Computed values

Sn2SSe (space group R-3m) by DFT (PBEsol) -> mean atomic volume 25 Å3/atom
trigonal ordered Sn0.25Ge0.25Si0.5O2 (space group P3m1) by DFT (PBEsol) -> mean atomic volume 20 Å3/atom
rhombohedral LiFe2AgO6 (space group R32) by SCAN -> maximum local spin moment 1.826 μ_B
In (space group R-3m) by DFT (PBE) -> density 6.818 g/cm³; vs lab value: In (distorted ccp, I4/mmm): density = 7.31 g/cm³